HSE06 predicts that BaSbF7 [P-1, #2] has a calculated minimum direct band gap of 5.66 eV, a calculated energy gap including spin-orbit interaction of 5.66 eV and a calculated lowest direct bandgap including spin-orbit interaction of 5.66 eV.

r²SCAN+rVV10 predicts that Ba2Sr4Sb3O2 [I4/mmm, #139] has a barium 5d density of states at the Fermi energy per eV per barium atom of 0.21, a strontium 4d density of states at the Fermi energy per eV per strontium atom of 0.14, an antimony 5s density of states at the Fermi energy per eV per antimony atom of 0.003, an antimony 5p density of states at the Fermi energy per eV per antimony atom of 1.33 and an oxygen 2p density of states at the Fermi energy per eV per oxygen atom of 0.089.